{"formula": "zinc-blende GeSi", "sg": "F-43m", "case": "Mn on Ge's site", "xc": "r2SCAN with HSE06 band edges", "remark": "a charge may not be stable; this method missed its lab check", "highest stable charge q [e]": 1, "minimum stable charge q_min [e]": -2}
{"formula": "Lu3Ge4", "sg": "Cmcm", "case": "axes labelled in order of increasing length, a to c", "xc": "r2SCAN", "lattice parameter a [Å]": 3.962, "lattice parameter b [Å]": 10.417, "cell parameter along the c axis [Å]": 14.003}
{"formula": "amorphous Al2O3 between Ru(0001) electrodes", "case": "O atom (bonded to 1 Al at 1.75 Å and 3 Ru at 2.07 to 2.23 Å; 1.5 Å outside the electrode's outer plane) in a stack", "xc": "LAK ΔSCF on r2SCAN geometries", "remark": "atoms' shifts narrowly missed their lab check; one small model of the interface; the stack has a lower, rebuilt form; the shift's zero is unsure by a few tenths of an eV", "ΔBE(O 1s) vs. the mean in amorphous Al2O3 at 3–5.5 Å from the metal [eV]": -1.03}
{"formula": "monoclinic zirconium dioxide", "sg": "P2_1/c", "case": "Si_Zr-Vac_O, most stable configuration of each charge state", "xc": "HSE06", "remark": "its two charges lie on unlike sites or axes; not checked against measurements", "CTL (+2/0) referenced to the valence band edge, cell volume changed hydrostatically by -1.5% [eV]": 4.140, "CTL (+2/0) referenced to the valence band edge, cell volume changed hydrostatically by +1.5% [eV]": 4.075, "ε(+2/0) − E_VBM at -2% biaxial (001) strain [eV]": 4.326, "ε(+2/0) − E_VBM at +2% biaxial (001) strain [eV]": 3.977, "thermodynamic transition level ε(+2/0) relative to the valence band maximum, uniaxial stress along [100] giving -1% strain [eV]": 4.128, "thermodynamic transition level ε(+2/0) relative to the valence band maximum, uniaxial stress along [100] giving +1% strain [eV]": 4.073}
{"formula": "Br-substituted hydroxylated β-Ga2O3(010) (2.9 OH/nm² replaced, out of 5.8 terminal and 5.8 bridging OH/nm²)", "case": "surface area of 1.37 nm² per cell", "xc": "r2SCAN+rVV10", "number of severed backbonds in the slab cell": 0.0}
{"formula": "ZnInGaO4 (indium gallium zinc oxide)", "sg": "R3m", "case": "Be_In, ordered structure, charge state -1, off-center Be, free-carrier scattering neglected, defect concentration 1 × 10²⁰ cm⁻³, directionally averaged", "xc": "HSE06 (partly with r2SCAN force constants) + T-matrix and Boltzmann transport", "remark": "the same calculation in r2SCAN missed its lab check on dopants that give free carriers; the real, disordered material conducts heat much less well", "κ_lat at room temperature with the defects modeled as pure mass disorder [W/(m K)]": 23.5}
{"formula": "RhSi (rhodium silicide)", "sg": "P2_13", "case": "freestanding (111) thin film (t = 0.54 nm), asymmetric slab of 8 atomic layers, Rh-terminated top surface cut 0.81 Å above the next Si layer, T = 300 K, transport along [10-1]", "xc": "PBEsol on rescaled r2SCAN geometries", "remark": "not checked against measurements", "ballistic conductance per width G/W at -0.2 eV relative to the Fermi level [G₀/nm]": 1.85, "ballistic conductance per width G/W at -0.1 eV relative to the Fermi level [G₀/nm]": 2.39, "ballistic conductance per width G/W at +0.1 eV relative to the Fermi level [G₀/nm]": 2.27, "ballistic conductance per width G/W at +0.2 eV relative to the Fermi level [G₀/nm]": 1.86}
{"formula": "an isolated pair of neutral Be and Zr atoms", "case": "lowest electronic state found, spin-unrestricted", "xc": "scalar-relativistic ωB97M-V", "remark": "unlike r2SCAN's", "N↑ − N↓ at 0.1 Å separation": 2, "N↑ − N↓ at 0.2 Å separation": 2, "N↑ − N↓ at 0.4 Å separation": 0.00, "N↑ − N↓ at 1.8 Å separation": 2}
{"formula": "gaseous (CF3)2C=CH2", "case": "name: hexafluoroisobutene", "xc": "binary-encounter-Bethe (BEB) theory on Hartree-Fock orbitals with an ωB97M-V threshold", "remark": "not checked against measurements", "total cross section for ionization by electron impact at 12 eV [Å²]": 0.0133, "total cross section for ionization by electron impact at 15 eV [Å²]": 0.276, "total cross section for ionization by electron impact at 20 eV [Å²]": 1.12, "total cross section for ionization by electron impact at 30 eV [Å²]": 4.44, "total cross section for ionization by electron impact at 50 eV [Å²]": 8.66, "total cross section for ionization by electron impact at 70 eV [Å²]": 10.5}
{"formula": "gaseous GeCl3(NMe2)", "case": "name: trichloro(dimethylamino)germane", "xc": "ωB97M-V//ωB97X-D3(BJ)", "remark": "not checked against measurements", "ionisation energy (vertical) [eV]": 9.18, "adiabatic IP [eV]": 8.46, "EA_adiab [eV]": 1.40, "vertical electron detachment energy of the anion [eV]": 3.11}
{"formula": "gas-phase dissociation SiF2(NEt2) → SiF(NEt2) + F", "xc": "r2SCAN-D4//ωB97X-D3(BJ)", "remark": "not checked against measurements", "0 K bond dissociation energy [eV]": 4.74}
{"formula": "a C dangling bond (backed by three Si) near the interface of SiO2 on the polar faces of 4H-SiC (model 4)", "case": "0.8 Å into the 4H-SiC from interface 2, the C face, (000-1), of 4H-SiC against SiO2, total charge 0, reaction: C• + H2 → C-H + H", "xc": "LC-ωPBE + transition-state theory with a kT/h prefactor", "remark": "one path at one site in one model; the products have a lower arrangement; the same calculation in HSE06 missed its lab check", "log10 k_−1 (k_−1 in s⁻¹, reverse step, ZPE-corrected) at 125 °C": 6.1, "log10 k_−1 (k_−1 in s⁻¹, reverse step, ZPE-corrected) at 400 °C": 9.1}
{"formula": "beta-silicon nitride", "sg": "P6_3/m", "case": "Ge_Si-H_i, charge 0, spin 1/2, about Cs symmetry, nucleus: Ge with 3 N at 1.85 to 1.88 Å, part of the defect and with the most spin", "xc": "r2SCAN on HSE06 geometries", "remark": "this charge is never the stable one", "⁷³Ge quadrupolar coupling constant [MHz]": 17.3, "net unpaired spin inside the atomic Voronoi polyhedron [electrons]": 0.500}
{"formula": "In-Ga-Zn oxide (amorphous, 1:3:2 metal atomic ratio)", "case": "O atom (bonded to 1 In and 2 Ga; 2.95 Å from the defect) at an O vacancy holding one H (charge -1; as H on metal; the missing O was bonded to 2 In, 1 Ga and 1 Zn; nearest metals Ga at 1.8 Å, In at 1.9 Å, Zn at 2.6 Å, In at 3.0 Å and Ga at 3.6 Å)", "xc": "r2SCAN", "remark": "such values missed their lab check; a learned potential made the glass; it may ionize in a larger cell; metals trap two of the electrons, and in HSE06 such forms are almost never as stable as charge +1", "¹⁷O C_Q [MHz]": 4.51, "electric field gradient asymmetry parameter": 0.20}
{"formula": "gas-phase reaction BF2(OH) → BF(OH) + F", "xc": "ωB97M-V//PBE0-D3(BJ)", "remark": "not checked against measurements", "enthalpy of bond dissociation at 298 K [kJ mol⁻¹]": 707.7, "ΔG (298 K, 1 bar) [kJ mol⁻¹]": 666, "ΔG (500 K, 1 bar) [kJ mol⁻¹]": 636, "ΔG (700 K, 1 bar) [kJ mol⁻¹]": 607}
{"formula": "the gas-phase dissociative ionization e⁻ + MgH(OiPr) → MgH⁺ + OiPr + 2 e⁻", "xc": "B2GP-PLYP-D3(BJ)//ωB97X-D3(BJ)", "remark": "not checked against measurements", "0 K thermochemical threshold energy [eV]": 11.22}
{"formula": "amorphous SiO2 with 4.1 OH groups/nm²", "case": "Cl atom (in a molecule with no bond to the surface; bonded to Si; accepting an H bond from O; one of 3 alike) of intact adsorbed Si(nPr)Cl3, θ = 0.69 nm⁻²", "xc": "r2SCAN ΔSCF on r2SCAN+rVV10 geometries", "remark": "not checked against measurements; one small patch, and a learned potential made the glass; the surface is metastable, as it has a lower form", "core-level Cl 2p3/2 binding-energy shift (relative to Cl bonded to Si in gaseous Si(nPr)Cl3) [eV]": -0.24, "initial-state part of the Cl 2p3/2 shift (relative to Cl bonded to Si in gaseous Si(nPr)Cl3) [eV]": 0.44, "final-state (screening) part of the Cl 2p3/2 shift (relative to Cl bonded to Si in gaseous Si(nPr)Cl3) [eV]": -0.68}
{"formula": "a parallel bilayer of BN in Ab Bc stacking", "case": "at +4% biaxial strain, sites lettered from the bottom, anions in capitals", "xc": "optB86b-vdW", "remark": "not checked against measurements", "valence band maximum with respect to the top-surface vacuum level [eV]": -5.978, "CBM energy referenced to the top-surface vacuum level [eV]": -1.779}
{"formula": "slab model of the orthorhombic Pca21 Hf0.5Zr0.5O2 (011) surface (free-standing, 8 cation layers)", "case": "c is the polar axis, cation planes alternate between Hf and Zr, per 1×2 cell of 75 Å²: 1 × F⁻ addition on the positive surface, 1 × O-to-F exchange on the negative surface", "xc": "r2SCAN+rVV10", "remark": "not checked against measurements; the k-mesh can miss a band edge", "electron affinity from the bulk CBM at the positive polar surface [eV]": 2.71, "χ (bulk CBM, P⁻ surface) [eV]": 2.92}
{"formula": "In-Ga-Zn oxide (amorphous, 3:2:1 metal atomic ratio)", "case": "O atom (bonded to 1 In, 2 Ga and 1 Zn; 2.84 Å from the defect) at an O vacancy holding two H (charge +2; as one H on metal and a hydroxyl; the missing O was bonded to 2 In, 1 Ga and 1 Zn; nearest metals Ga at 1.9 Å, Zn at 2.4 Å, In at 2.7 Å, In at 3.0 Å and In at 3.7 Å)", "xc": "LAK on r2SCAN geometries", "remark": "such values missed their lab check; a learned potential made the glass", "¹⁷O C_Q [MHz]": 1.13}
{"formula": "GaAs (gallium(III) arsenide)", "case": "O_As, q = +1, defect density 1×10²⁰ cm⁻³, without phonon-carrier scattering", "xc": "r2SCAN + T-matrix and Boltzmann transport", "remark": "this method missed its lab check on dopants that give free carriers; the defect's scattering is probably a little low", "lattice thermal conductivity at room temperature with a boundary scattering length of 20 nm [W/(m K)]": 5.28, "lattice thermal conductivity at room temperature with a boundary scattering length of 100 nm [W/(m K)]": 9.64, "lattice thermal conductivity at room temperature with a boundary scattering length of 1000 nm [W/(m K)]": 15.2}
{"formula": "dissociation step *SiH2N(CH3)2 → *N(CH3)2 + *SiH2 on the (111) facet of NiSi terminated by both Ni and Si", "xc": "optB88-vdW//rev-vdW-DF2", "remark": "not checked against measurements", "reaction energy with each species adsorbed separately [eV]": 0.01}
{"formula": "MgO (magnesia)", "case": "Pd_i", "xc": "r2SCAN with HSE06 band edges", "remark": "a lower state may be missing; less sure for a partly filled d or f shell; the host's gap may be too narrow", "transition level ε(+2/+1) measured from the VBM [eV]": 2.16, "transition level ε(+2/+1) measured down from the CBM [eV]": 4.38, "transition level ε(+1/0) measured from the VBM [eV]": 3.12, "transition level ε(+1/0) measured down from the CBM [eV]": 3.42}
{"formula": "reaction cyclo[CCH2CHCHCHCHCHCH]* → CH2CCHCHCHCHCHCH* on Al-terminated θ-CuAl2(001)", "xc": "rev-vdW-DF2", "remark": "this method missed its lab check", "Ea from the adsorbed reactant [eV]": 1.23}